Compound  Space group  Case  Theory  Remark  Result
vacancy on an outer site of N in free-standing monolayer WSi2N4  -  -  HSE06  such sites, shapes and spins missed their lab check  spin magnetic moment per supercell, charge state +1 0.0 μ_B; spin magnetic moment per supercell, charge state 0 1 μ_B; spin magnetic moment per supercell, charge state -1 0.0 μ_B
gaseous Fe(C4H6)(CO)3  -  name: (butadiene)tricarbonyliron  ωB97M-V without VV10//ωB97X-D3(BJ)  not checked against measurements  electronic contribution to the mean static polarizability 17.4 Å3
CH₃CHCH* → CH₃CCH* + H* on Al/Co-terminated CoAl(110)  -  -  rev-vdW-DF2  not checked against measurements  ΔE_rxn (species adsorbed separately) -0.77 eV
Mo₅Si₃ (pentamolybdenum trisilicide)  I4/mcm  -  RPBE + defect scattering theory  not checked against measurements; this defect holds the excess only above a site fraction of about 6e-06 at 400 °C  residual resistivity rise per at.% of Si above stoichiometry, dilute limit, excess Si replacing Mo on the 4b Wyckoff site 25.5 micro-ohm cm
alpha-quartz silicon dioxide  P3₂21  defect pair of an Al dopant on a Si site and an As dopant on a Si site, charge -1, spin 1/2, about C1 symmetry, nucleus: O with 2 Si at 1.62 Å, 4.19 Å from the atom with the most spin  HSE06  this charge is never the stable one  integrated p spin density inside the atomic PAW sphere 0.011 electrons
process PtBr₂(g) + e⁻ → PtBr(g) + Br⁺(g) + 2e⁻  -  -  B2GP-PLYP-D3(BJ)//ωB97X-D3(BJ)  not checked against measurements  thermodynamic threshold (T = 0 K) 14.73 eV
freestanding (001)-oriented brookite (Pbca) TiO₂ film 6 cation layers thick  -  indexed on a 9.2 × 5.4 × 5.1 Å cell, with 5 HF taken up on each face per 50 Å² cell  LDA on r2SCAN+rVV10 geometries  not checked against measurements; some molecules are loosely bound and turn easily; sensitive to the arrangement of H  absolute value of the vacuum-level discontinuity across the film 0.00 eV
the reaction cyclo[C(CCH3)CCHCHCH]* → cyclo[C(CCH3)CCCHCH]* + H* on Ni/Si-terminated NiSi(111)  -  -  harmonic transition-state theory on RPBE//rev-vdW-DF2  -  base-10 logarithm of the forward reaction rate constant in s⁻¹ at 200 °C 5.1; base-10 logarithm of the forward reaction rate constant in s⁻¹ at 300 °C 6.5; base-10 logarithm of the forward reaction rate constant in s⁻¹ at 400 °C 7.5; log10(k_rev/s⁻¹) at 300 °C, per site at unit coverages 3.0